First-principles data

Nb on Hf's site next to a vacancy of O in monoclinic HfO2 in P21/c (charge +2, spin 1/2, on the O site with 3 Hf at a mean 2.08 Å, about C1 symmetry, nucleus: O with 1 Nb at 2.02 Å and 3 Hf at 2.17 to 2.30 Å, 2.02 Å from the atom with the most spin) was studied in r2SCAN on HSE06 geometries, where its quadrupole coupling eQVzz/h of ¹⁷O equals 1.48 MHz and its net spin on the atom (in its Voronoi cell) equals 0.023 electrons.

An O atom (bonded to 2 Ga and 1 Zn; 2.78 Å from the defect) at an O vacancy (charge 0; the missing O was bonded to 1 Ga and 3 Zn; nearest metals Zn at 1.7 Å, Zn at 1.8 Å, Zn at 1.9 Å, Ga at 3.0 Å and Zn at 3.2 Å) in amorphous Ga-Zn oxide (Ga:Zn = 1:2) was studied in r2SCAN meta-GGA (remark: not checked against measurements; a learned potential made the glass; includes a lasting rearrangement of the glass; with the core hole its sign may differ), where its initial-state O 1s binding-energy shift (relative to its element's mean in the defect-free film) equals -0.23 eV and its initial-state O 1s binding-energy shift (relative to the same atom without the defect) equals -0.02 eV.